Computed values

compound  method  nearest-neighbor C distance at the saddle point of the minimum-barrier hop [Å]  adatom z coordinate at the saddle point of the easiest hop, with the clean surface's topmost atom at z = 0 [Å]  Bader charge in the transition state (TS) of the easiest hop [e]  adatom local spin magnetic moment, magnitude, by Hirshfeld analysis at the saddle of the minimum-barrier hop [Bohr magnetons]
atomic Al on single-layer graphene (isolated adatom)  r2SCAN+rVV10  2.30  2.16  0.83  0.00